Computed values

Y2RuCo, (110) film, about 7 Å thick, with Pt for the outermost Co by GGA-PBEsol → work function 3.87 eV
Ta4WSe10, Bi substituting for Ta (site 4 of 4) in a sheet, 1 in 8 by rMS-RPBEl → density of states within about 0.4 eV of the Fermi level 0.435 states/eV per atom
ThFe2Ge2 in I4/mmm by HSE → density of states within about 0.2 eV of the Fermi level 0.430 states/eV per atom
PbFCl-type FNdS, (001)-oriented surface, 6.8 Å film by HSE (remark: doubtful: it includes the strain energy of another functional's geometry) → surface energy 0.50 J/m2
CaMgO₆Ti₂ in No. 146, neutral vacancy on the calcium sublattice (VCa), 40-atom cell, from the pure elements by GGA-PBEsol → formation energy 9.51 eV
HgK₂Te₂ in No. 12, (010)-oriented surface, 10.6 Å film by GGA-PBEsol → calculated band gap 1.65 eV
orthorhombic perovskite CaO₃V, substitutional scandium impurity at the calcium site (Sc_Ca), 1 in 8 by HSE12 → largest spin moment on one atom 1.213 μB
CsCl-type LiPb, neutral lithium-on-lead antisite defect (LiPb), 32-atom cell, Pb-rich by MS0 (remark: doubtful: it includes the strain energy of another functional's geometry) → formation energy 0.84 eV